First-principles data

At the r²SCAN+rVV10 level, wurtzite-type Al0.75Sc0.25N with gallium substituted on 33.3% of the cation sites (fully relaxed, single Al20Ga16Sc12N48 SQS) shows an effective coordination number of Al of 4.0, a mean interatomic distance from Al to its bonded neighbors of 1.901 angstrom, an effective coordination number of Ga of 4.0, a mean interatomic distance from Ga to its bonded neighbors of 1.956 angstrom, an effective coordination number of Sc of 4.0 and a mean interatomic distance from Sc to its bonded neighbors of 2.074 angstrom.